First-principles data

ScW5 (space group P2/m) by PET-MAD-S 1.6 (machine-learned potential) → atomic volume 16 A^3/atom